1. trigonal Al₃Ga₂BN₆ [P3m1, No. 156]: DFT-PBEsol (remark: doubtful: it includes the strain energy of another functional's geometry) E_form -1.00 eV/atom